We ran r2SCAN meta-GGA on W self-diffusion along the Σ19 (116)[1-10] symmetric tilt grain boundary in bcc W (remark: this method missed its lab check; may depend on the cell's width) and found that its W self-interstitial migration energy along [33-1] is 2.93 eV.